DFT results

non-crystalline InGaZnO4, O atom (bonded to 2 In and 1 Ga; to 2 In and 2 Ga without the defect; 3.72 Å from the defect) at interstitial H (charge +1; as a hydroxyl; nearest metals Ga at 2.3 Å, In at 2.6 Å, Ga at 2.6 Å, Zn at 2.7 Å and Ga at 2.9 Å) by r²SCAN (remark: not checked against measurements; a learned potential made the glass; without the cell's charged background, about 0.2 eV higher per unit of positive charge; with the core hole its sign may differ) -> O 1s BE shift (initial state only) vs. mean O BE of the defect-free film 0.07 eV, initial-state O 1s core-level binding energy shift relative to the same atom in the defect-free structure -0.08 eV
non-crystalline In–Ga–Zn oxide with [In]:[Ga]:[Zn] = 1:3:6, O atom (bonded to 1 Ga and 2 Zn; 2.96 Å from the defect) at an O vacancy (charge 0; the missing O was bonded to 2 Ga and 2 Zn; nearest metals Ga at 1.4 Å, Ga at 1.6 Å, Zn at 2.1 Å, Zn at 2.5 Å and Zn at 3.3 Å) by r²SCAN (remark: not checked against measurements; a learned potential made the glass; with the core hole its sign may differ) -> O 1s BE shift (initial state only) vs. mean O BE of the defect-free film -0.48 eV, initial-state O 1s core-level binding energy shift relative to the same atom in the defect-free structure -0.23 eV
amorphous In-Ga-Zn oxide (In:Ga:Zn = 5:1:3), O atom (bonded to 3 In; 2.92 Å from the defect) at interstitial H (charge -1; as H on metal; nearest metals In at 1.8 Å, In at 2.3 Å, In at 2.4 Å, Zn at 2.7 Å and In at 3.4 Å) by r²SCAN (remark: not checked against measurements; a learned potential made the glass; usually not the lowest form at this charge; includes a lasting rearrangement of the glass; without the cell's charged background, about 0.2 eV higher per unit of positive charge; with the core hole its sign may differ) -> O 1s BE shift (initial state only) vs. mean O BE of the defect-free film -0.33 eV, initial-state O 1s core-level binding energy shift relative to the same atom in the defect-free structure 0.04 eV
non-crystalline In–Ga–Zn oxide with [In]:[Ga]:[Zn] = 2:1:2, O atom (bonded to 4 Zn; 3.07 Å from the defect) at interstitial H (charge -1; as H on metal; nearest metals Zn at 1.6 Å, In at 2.0 Å, Zn at 2.8 Å, Zn at 3.5 Å and Zn at 3.6 Å) by r²SCAN (remark: not checked against measurements; a learned potential made the glass; usually not the lowest form at this charge; without the cell's charged background, about 0.2 eV higher per unit of positive charge; with the core hole its sign may differ) -> O 1s BE shift (initial state only) vs. mean O BE of the defect-free film -0.20 eV, initial-state O 1s core-level binding energy shift relative to the same atom in the defect-free structure -0.04 eV
non-crystalline In–Ga–Zn oxide with [In]:[Ga]:[Zn] = 5:1:6, O atom (bonded to 4 In; 2.85 Å from the defect) at an O vacancy (charge +2; the missing O was bonded to 3 In; nearest metals In at 2.3 Å, In at 2.5 Å, In at 3.0 Å, In at 3.2 Å and In at 3.3 Å) by r²SCAN (remark: not checked against measurements; a learned potential made the glass; includes a lasting rearrangement of the glass; without the cell's charged background, about 0.2 eV higher per unit of positive charge; with the core hole its sign may differ) -> O 1s BE shift (initial state only) vs. mean O BE of the defect-free film 0.44 eV, initial-state O 1s core-level binding energy shift relative to the same atom in the defect-free structure 0.43 eV
amorphous oxide of In and Ga in the atomic ratio 1:1, O atom (bonded to 1 In and 2 Ga; 3.25 Å from the defect) at interstitial H (charge +1; as a hydroxyl; nearest metals Ga at 2.5 Å, Ga at 2.7 Å, In at 2.7 Å, In at 2.7 Å and Ga at 2.8 Å) by r²SCAN (remark: not checked against measurements; a learned potential made the glass; without the cell's charged background, about 0.2 eV higher per unit of positive charge; with the core hole its sign may differ) -> O 1s BE shift (initial state only) vs. mean O BE of the defect-free film 0.20 eV, initial-state O 1s core-level binding energy shift relative to the same atom in the defect-free structure 0.11 eV
non-crystalline In–Ga–Zn oxide with [In]:[Ga]:[Zn] = 3:1:2, O atom (bonded to 3 In; 3.19 Å from the defect) at interstitial H (charge -1; as H on metal; nearest metals Ga at 1.7 Å, In at 1.9 Å, Zn at 2.2 Å, Ga at 3.0 Å and In at 3.4 Å) by r²SCAN (remark: not checked against measurements; a learned potential made the glass; the structure isn't a minimum in HSE06; usually not the lowest form at this charge; without the cell's charged background, about 0.2 eV higher per unit of positive charge; with the core hole its sign may differ) -> O 1s BE shift (initial state only) vs. mean O BE of the defect-free film -0.08 eV, initial-state O 1s core-level binding energy shift relative to the same atom in the defect-free structure 0.17 eV
amorphous In-Ga-Zn oxide (In:Ga:Zn = 4:2:3), O atom (bonded to 1 In and 3 Zn; 3.61 Å from the defect) at an O vacancy (charge 0; the missing O was bonded to 1 In, 1 Ga and 1 Zn; nearest metals Ga at 1.6 Å, Zn at 1.7 Å, In at 2.3 Å, In at 3.0 Å and Zn at 3.1 Å) by r²SCAN (remark: not checked against measurements; a learned potential made the glass; with the core hole its sign may differ) -> O 1s BE shift (initial state only) vs. mean O BE of the defect-free film -0.12 eV, initial-state O 1s core-level binding energy shift relative to the same atom in the defect-free structure -0.11 eV
amorphous oxide of Ga and Zn in the atomic ratio 5:1, O atom (bonded to 1 Ga and 2 Zn; 3.59 Å from the defect) at interstitial H (charge +1; as a hydroxyl; nearest metals Zn at 2.4 Å, Ga at 2.6 Å, Ga at 2.6 Å, Zn at 2.8 Å and Zn at 2.8 Å) by r²SCAN (remark: not checked against measurements; a learned potential made the glass; without the cell's charged background, about 0.2 eV higher per unit of positive charge; with the core hole its sign may differ) -> O 1s BE shift (initial state only) vs. mean O BE of the defect-free film -0.16 eV, initial-state O 1s core-level binding energy shift relative to the same atom in the defect-free structure 0.35 eV
non-crystalline In–Ga–Zn oxide with [In]:[Ga]:[Zn] = 2:2:1, O atom (bonded to 1 In and 2 Ga; 2.81 Å from the defect) at interstitial H (charge -1; as H on metal; nearest metals In at 1.9 Å, In at 2.0 Å, Ga at 2.6 Å, Ga at 3.1 Å and In at 3.1 Å) by r²SCAN (remark: not checked against measurements; a learned potential made the glass; usually not the lowest form at this charge; without the cell's charged background, about 0.2 eV higher per unit of positive charge; with the core hole its sign may differ) -> O 1s BE shift (initial state only) vs. mean O BE of the defect-free film 0.57 eV, initial-state O 1s core-level binding energy shift relative to the same atom in the defect-free structure -0.13 eV
non-crystalline In–Ga–Zn oxide with [In]:[Ga]:[Zn] = 4:1:1, O atom (bonded to 3 In; to 4 In without the defect; 3.33 Å from the defect) at an O vacancy holding one H (charge +1; as H on metal; the missing O was bonded to 4 In; nearest metals In at 2.0 Å, In at 2.3 Å, In at 2.6 Å, In at 2.6 Å and In at 3.5 Å) by r²SCAN (remark: not checked against measurements; a learned potential made the glass; without the cell's charged background, about 0.2 eV higher per unit of positive charge; with the core hole its sign may differ) -> O 1s BE shift (initial state only) vs. mean O BE of the defect-free film 0.04 eV, initial-state O 1s core-level binding energy shift relative to the same atom in the defect-free structure -0.04 eV
non-crystalline In–Ga–Zn oxide with [In]:[Ga]:[Zn] = 1:2:1, O atom (bonded to 1 In, 1 Ga and 1 Zn; 3.55 Å from the defect) at an O vacancy holding one H (charge -1; as H on metal; the missing O was bonded to 1 In, 2 Ga and 1 Zn; nearest metals Ga at 1.6 Å, In at 1.8 Å, Ga at 2.1 Å, Zn at 2.6 Å and Zn at 3.6 Å) by r²SCAN (remark: not checked against measurements; a learned potential made the glass; metals trap two of the electrons, and in HSE06 such forms are almost never as stable as charge +1; without the cell's charged background, about 0.2 eV higher per unit of positive charge; with the core hole its sign may differ) -> O 1s BE shift (initial state only) vs. mean O BE of the defect-free film -0.29 eV, initial-state O 1s core-level binding energy shift relative to the same atom in the defect-free structure 0.16 eV
amorphous oxide of In and Zn in the atomic ratio 1:2, O atom (bonded to 3 In and 1 Zn; 3.92 Å from the defect) at interstitial H (charge +1; as a hydroxyl; nearest metals Zn at 2.3 Å, In at 2.6 Å, In at 2.8 Å, In at 2.9 Å and Zn at 3.2 Å) by r²SCAN (remark: not checked against measurements; a learned potential made the glass; without the cell's charged background, about 0.2 eV higher per unit of positive charge; with the core hole its sign may differ) -> O 1s BE shift (initial state only) vs. mean O BE of the defect-free film -0.08 eV, initial-state O 1s core-level binding energy shift relative to the same atom in the defect-free structure 0.07 eV
amorphous In-Ga-Zn oxide (In:Ga:Zn = 1:1:2), O atom (bonded to 2 In and 1 Zn; 2.93 Å from the defect) at interstitial H (charge -1; as a hydroxyl; nearest metals Ga at 2.3 Å, Zn at 2.4 Å, Zn at 2.5 Å, Zn at 2.5 Å and In at 3.1 Å) by r²SCAN (remark: not checked against measurements; a learned potential made the glass; it may ionize in a larger cell; metals trap two of the electrons, and in HSE06 such forms are almost never as stable as charge +1; without the cell's charged background, about 0.2 eV higher per unit of positive charge; with the core hole its sign may differ) -> O 1s BE shift (initial state only) vs. mean O BE of the defect-free film -0.07 eV, initial-state O 1s core-level binding energy shift relative to the same atom in the defect-free structure -0.12 eV
non-crystalline In2O3, O atom (bonded to 4 In; 2.93 Å from the defect) at interstitial H (charge +1; as a hydroxyl; nearest metals In at 2.6 Å, In at 2.6 Å, In at 2.6 Å, In at 3.1 Å and In at 3.5 Å) by r²SCAN (remark: not checked against measurements; a learned potential made the glass; without the cell's charged background, about 0.2 eV higher per unit of positive charge; with the core hole its sign may differ) -> O 1s BE shift (initial state only) vs. mean O BE of the defect-free film 0.16 eV, initial-state O 1s core-level binding energy shift relative to the same atom in the defect-free structure 0.27 eV
non-crystalline In–Ga–Zn oxide with [In]:[Ga]:[Zn] = 3:1:1, O atom (bonded to 3 In; 3.34 Å from the defect) at an O vacancy holding two H (charge 0; as two H on metals; the missing O was bonded to 2 In and 2 Zn; nearest metals Zn at 1.9 Å, In at 2.2 Å, Zn at 2.5 Å, In at 2.5 Å and Zn at 3.0 Å) by r²SCAN (remark: not checked against measurements; a learned potential made the glass; with the core hole its sign may differ) -> O 1s BE shift (initial state only) vs. mean O BE of the defect-free film -0.40 eV, initial-state O 1s core-level binding energy shift relative to the same atom in the defect-free structure 0.02 eV
amorphous oxide of In and Zn in the atomic ratio 1:5, O atom (bonded to 4 Zn; 3.77 Å from the defect) at interstitial H (charge +1; as a hydroxyl; nearest metals Zn at 2.3 Å, Zn at 2.4 Å, Zn at 2.4 Å, Zn at 2.5 Å and Zn at 2.9 Å) by r²SCAN (remark: not checked against measurements; a learned potential made the glass; includes a lasting rearrangement of the glass; without the cell's charged background, about 0.2 eV higher per unit of positive charge; with the core hole its sign may differ) -> O 1s BE shift (initial state only) vs. mean O BE of the defect-free film 0.24 eV, initial-state O 1s core-level binding energy shift relative to the same atom in the defect-free structure -0.03 eV
amorphous oxide of In and Zn in the atomic ratio 5:1, O atom (bonded to 3 In; 3.50 Å from the defect) at an O vacancy holding two H (charge +2; as one H on metal and a hydroxyl; the missing O was bonded to 3 In; nearest metals In at 2.1 Å, In at 2.1 Å, In at 2.3 Å, In at 3.4 Å and In at 3.6 Å) by r²SCAN (remark: not checked against measurements; a learned potential made the glass; includes a lasting rearrangement of the glass; without the cell's charged background, about 0.2 eV higher per unit of positive charge; with the core hole its sign may differ) -> O 1s BE shift (initial state only) vs. mean O BE of the defect-free film -0.60 eV, initial-state O 1s core-level binding energy shift relative to the same atom in the defect-free structure -0.12 eV
amorphous oxide of Ga and Zn in the atomic ratio 1:1, O atom (bonded to 1 Ga and 2 Zn; 3.10 Å from the defect) at an O vacancy holding one H (charge +1; as H on metal; the missing O was bonded to 2 Ga and 2 Zn; nearest metals Zn at 1.6 Å, Zn at 1.9 Å, Ga at 3.1 Å, Zn at 3.1 Å and Ga at 3.2 Å) by r²SCAN (remark: not checked against measurements; a learned potential made the glass; includes a lasting rearrangement of the glass; without the cell's charged background, about 0.2 eV higher per unit of positive charge; with the core hole its sign may differ) -> O 1s BE shift (initial state only) vs. mean O BE of the defect-free film -0.37 eV, initial-state O 1s core-level binding energy shift relative to the same atom in the defect-free structure 0.00 eV
non-crystalline In–Ga–Zn oxide with [In]:[Ga]:[Zn] = 1:3:2, O atom (bonded to 2 In and 1 Ga; 2.97 Å from the defect) at interstitial H (charge +1; as a hydroxyl; nearest metals Ga at 2.4 Å, Ga at 2.5 Å, Ga at 2.5 Å, Ga at 2.7 Å and In at 3.2 Å) by r²SCAN (remark: not checked against measurements; a learned potential made the glass; without the cell's charged background, about 0.2 eV higher per unit of positive charge; with the core hole its sign may differ) -> O 1s BE shift (initial state only) vs. mean O BE of the defect-free film -0.45 eV, initial-state O 1s core-level binding energy shift relative to the same atom in the defect-free structure 0.05 eV
amorphous In-Zn oxide (In:Zn = 1:3), O atom (bonded to 1 In and 3 Zn; 3.42 Å from the defect) at an O vacancy (charge +2; the missing O was bonded to 2 In and 2 Zn; nearest metals In at 2.2 Å, Zn at 2.5 Å, Zn at 2.5 Å, In at 2.7 Å and In at 3.2 Å) by r²SCAN (remark: not checked against measurements; a learned potential made the glass; without the cell's charged background, about 0.2 eV higher per unit of positive charge; with the core hole its sign may differ) -> O 1s BE shift (initial state only) vs. mean O BE of the defect-free film 0.02 eV, initial-state O 1s core-level binding energy shift relative to the same atom in the defect-free structure 0.22 eV
non-crystalline In–Ga–Zn oxide with [In]:[Ga]:[Zn] = 3:2:1, O atom (bonded to 2 In, 1 Ga and 1 Zn; 2.84 Å from the defect) at an O vacancy (charge +2; the missing O was bonded to 2 In and 1 Zn; nearest metals In at 2.3 Å, In at 2.6 Å, Zn at 2.8 Å, Ga at 2.9 Å and Ga at 3.4 Å) by r²SCAN (remark: not checked against measurements; a learned potential made the glass; without the cell's charged background, about 0.2 eV higher per unit of positive charge; with the core hole its sign may differ) -> O 1s BE shift (initial state only) vs. mean O BE of the defect-free film 1.12 eV, initial-state O 1s core-level binding energy shift relative to the same atom in the defect-free structure 0.15 eV
amorphous oxide of In and Ga in the atomic ratio 3:1, O atom (bonded to 4 In; 3.59 Å from the defect) at interstitial H (charge -1; as a hydroxyl; nearest metals In at 2.7 Å, In at 2.7 Å, In at 2.7 Å, In at 2.8 Å and In at 2.9 Å) by r²SCAN (remark: not checked against measurements; a learned potential made the glass; it may ionize in a larger cell; metals trap two of the electrons, and in HSE06 such forms are almost never as stable as charge +1; without the cell's charged background, about 0.2 eV higher per unit of positive charge; with the core hole its sign may differ) -> O 1s BE shift (initial state only) vs. mean O BE of the defect-free film -0.13 eV, initial-state O 1s core-level binding energy shift relative to the same atom in the defect-free structure -0.25 eV
non-crystalline Ga2O3, O atom (bonded to 3 Ga; 3.12 Å from the defect) at an O vacancy holding one H (charge +1; as H on metal; the missing O was bonded to 3 Ga; nearest metals Ga at 1.8 Å, Ga at 2.0 Å, Ga at 2.9 Å, Ga at 3.0 Å and Ga at 3.4 Å) by r²SCAN (remark: not checked against measurements; a learned potential made the glass; without the cell's charged background, about 0.2 eV higher per unit of positive charge; with the core hole its sign may differ) -> O 1s BE shift (initial state only) vs. mean O BE of the defect-free film 0.90 eV, initial-state O 1s core-level binding energy shift relative to the same atom in the defect-free structure 0.26 eV